DFT results

optB88-vdW//rev-vdW-DF2 run on SiH2I2* → SiHI2* + H* on the Si-terminated tetragonal MoSi2(112) surface with 4.0 N(CH3)2/nm² preadsorbed, cell cross-section 1.24 nm^2 (remark: the same calculation in rev-vdW-DF2 missed its lab check on clean surfaces' barriers) finished: forward activation barrier from the adsorbed reactant = 0.95 eV, transition-state energy relative to the gas-phase reactant = 0.38 eV
RPBE//rev-vdW-DF2 run on bond scission in Ta(CH3OH)(CH3O)2(NH2)* to give Ta(CH3O)2(NH2)* and CH3OH* on the N-terminated ε-TaN(10-11) slab (remark: the top lies below the separated reactants or products) finished: forward activation barrier from the adsorbed reactant = -0.22 eV
RPBE//rev-vdW-DF2 run on the reaction Si2Cl6* → 2 SiCl3* on Si-terminated Mo3Si(110) precovered with 3.0 CO per nm², 1.35 nm² cell (remark: DFT didn't follow the whole path; the reactant is unbound in this method, so this means little) finished: forward activation barrier from the adsorbed reactant = 1.49 eV
r2SCAN+rVV10//rev-vdW-DF2 run on elementary step SiH4* → SiH3* + H* on NiSi(111) (Ni/Si termination, PF3 precoverage 2.6 nm⁻²), cell cross-section 1.16 nm^2 (remark: the same calculation in rev-vdW-DF2 missed its lab check on clean surfaces' barriers) finished: forward activation barrier from the adsorbed reactant = 0.26 eV, reverse Ea relative to isolated adsorbed products = 1.87 eV, transition-state energy relative to the gas-phase reactant = -0.07 eV
rev-vdW-DF2 run on step HBr* → Br* + H* on HfSi(210) (Si termination, axes b < c < a) (remark: this method missed its lab check; the saddle is mainly another motion than the bond's breaking) finished: forward activation barrier from the adsorbed reactant = 0.02 eV, transition-state energy relative to the gas-phase reactant = -0.57 eV
rev-vdW-DF2 run on surface reaction HCOOH* → CHOH* + O* over Rh(111) in the presence of 1.9 adsorbed acac groups per nm², 1.57 nm² cell, acac: acetylacetonate (remark: this method missed its lab check on clean surfaces' barriers; the barrier may be too high, as the path starts above the reactants' lowest state) finished: forward activation barrier from the adsorbed reactant = 1.11 eV, reverse Ea relative to isolated adsorbed products = 0.91 eV, transition-state energy relative to the gas-phase reactant = 0.31 eV
RPBE//rev-vdW-DF2 run on reaction Ru(EtCp)2* → Ru(EtCp)* + (EtCp)* on Al-terminated RuAl(100) precovered with 14.9 Al per nm², cell cross-section 1.61 nm^2 (remark: the barrier may be too high, as the path starts above the reactants' lowest state; the layer is metastable; the path may rise further; only an estimate, as no saddle converged; the reactant is unbound in this method, so this means little) finished: forward activation barrier from the adsorbed reactant = 2.51 eV
rev-vdW-DF2 run on reaction Cu(acac)2* → Cu(acac)* + acac* on Al-terminated θ-CuAl2(001) precovered with 1.1 acac per nm², 1.83 nm² cell, acac: acetylacetonate (remark: this method missed its lab check on clean surfaces' barriers; it may split as it lands; the saddle has no imaginary mode on a rigid slab) finished: forward activation barrier from the adsorbed reactant = 0.08 eV